We ran r2SCAN ΔSCF on r2SCAN+rVV10 geometries on a Si atom (in SiH3; bonded to 3 H, and to N of the surface) of the adsorbed product of the step Si2H6 → SiH3* + SiH3* on pristine TiN (100) facet (coverage 0.86 per nm²) (remark: its lab check passed, but had no case like this; the product may have lower forms) and found that its Si 2p3/2 binding energy (referenced to the Fermi level, calibrated to one measured line) is 101.82 eV. We ran HSE06 ΔSCF on r2SCAN+rVV10 geometries on a surface Si atom (bonded to 2 Si and Ge, and to N of the adsorbate; 0.7 Å below the adsorbate-free surface's top heavy atom) beside intact adsorbed N2H4 on bare Si₀.₅Ge₀.₅(100) slab with surface dimers buckled in a p(2 × 2) pattern (coverage 0.82 per nm²) (remark: one random arrangement of the alloy) and found that its Si 2p3/2 core ionization energy (relative to the vacuum level of the surface with no adsorbate, calibrated using one experimental peak) is 104.83 eV and its Si 2p3/2 CLS relative to the substrate component is 0.60 eV. When a surface Si atom (bonded to 3 N; 0.2 Å below the adsorbate-free surface's top heavy atom) beside reacted BCl3 (split into BCl2 (on N) and Cl (on Si)) on bare β-Si3N4(10-10) (coverage 0.76 per nm²) is calculated with HSE06 ΔSCF on r2SCAN+rVV10 geometries (remark: its lab check passed, but had no case like this; other products may be lower), the Si 2p3/2 core ionization energy (relative to the vacuum level of the surface with no adsorbate, calibrated using one experimental peak) is 108.56 eV and the Si 2p3/2 CLS relative to the substrate component is 1.12 eV. When a Si atom (bonded to 3 H and Si; 2.1 Å above the adsorbate-free surface's top heavy atom) of intact adsorbed Si2H6 on fluorinated monoclinic HfO2(001), with 7.6 bridging F per nm² (coverage 0.95 per nm²) is calculated with HSE06 ΔSCF on r2SCAN+rVV10 geometries (remark: its lab check passed, but had no case like this; one of several forms of this termination; the surface is metastable, as it has a lower form), the Si 2p3/2 core ionization energy (relative to the vacuum level of the surface with no adsorbate, calibrated using one experimental peak) is 106.35 eV.